compound, symmetry, case, method, remark, result
2H-MoS2, P63/mmc, "C on S's site, 2H polytype, at the measured lattice, charge -1, C3v symmetry, local vibrational mode: the highest of 2, 2-fold degenerate", PBEsol, -, vibrational frequency in the harmonic approximation 591 cm⁻¹
2H-aluminum nitride, -, "boron–hafnium complex (B(Al)–Hf(Al)), charge +1, C1 symmetry, local vibrational mode: the 2nd highest of 2, mostly of atoms other than the defect's B, in a phonon gap", RPBE at r2SCAN's lattice, "its lab check passed, but had no case like this", vibrational frequency in the harmonic approximation 589 cm⁻¹
otherwise H-covered Si(110), -, "band of the Si-Cl stretch of Cl bonded to Si (2 modes per cell) at the reacting site after the step SiH2Cl2(g) → SiH2Cl* + Cl* (at two bonded surface atoms (bare Si and bare Ge)), 1.3 nm² cell", rev-vdW-DF2, the product may have lower forms, harmonic band position averaged over modes with intensities as weights 506 cm⁻¹
(101)-oriented alpha-cristobalite SiO2 with 4.9 Q3 Si-OH surface sites per nm², -, "band of the Hf-N stretch of N bonded to two C and Hf (mixed with the torsion of CH3 bonded to C; one mode per cell) at the reacting site after the step O-H* + Hf(NEt2)4 → O-Hf(NEt2)3* + HNEt2, A_cell = 1.6 nm²", PBEsol, "such values missed their lab check in r2SCAN+rVV10; the product may have lower forms; less sure, as it couples to atoms that were held", vibrational frequency in the harmonic approximation 305 cm⁻¹
o-hafnium oxide, Pca2_1, "vacancy–hydrogen complex (V(O)–H(i)), charge -1, at a 4-fold site of O, C1 symmetry, local vibrational mode: the 2nd highest of 3", PBEsol at r2SCAN's lattice, -, vibrational frequency in the harmonic approximation 1384 cm⁻¹
"hydroxylated hexagonal La2O3(0001), with 10.0 OH per nm²", -, "gain peak (mostly the O-H stretch of OH bonded to Hf and La) in the infrared difference spectrum (after less before, reacting groups only, field normal to the surface, 20 cm-1 line width) of the step O-HfCl3* + H2O → O-HfCl2(OH)* + HCl (earlier: HfCl4 binds at O-H and loses Cl as HCl), 1.2 nm² cell", r2SCAN+rVV10, such values missed their lab check in r2SCAN+rVV10; one of several forms of this termination; the product may have lower forms, vibrational frequency in the harmonic approximation 3818 cm⁻¹
a-InGaZnO4 surface at a coverage of 6.9 OH/nm², -, "band of the scissor of SiH2 bonded to two O (one mode per cell) at the reacting site after the step O-H* + O-SiH2(NHtBu)* → (O)2SiH2* + tBuNH2 (earlier: SiH2(NHtBu)2 binds at O-H and loses NHtBu as tBuNH2), A_cell = 1.2 nm²", PBEsol, "such values missed their lab check in r2SCAN+rVV10; one small patch, and a learned potential made the glass; the product may have lower forms", vibrational frequency in the harmonic approximation 946 cm⁻¹
B3 aluminum arsenide, -, "carbon incorporated on the arsenic sublattice, charge -1, Td symmetry, local vibrational mode: the highest of 4, 3-fold degenerate", r²SCAN, -, "vibrational frequency in the harmonic approximation 613 cm⁻¹; harmonic vibrational frequency (64-site supercell, single k-point) 599 cm⁻¹; harmonic LVM frequency (defect carbon as ¹³C instead of ¹²C) 593 cm⁻¹"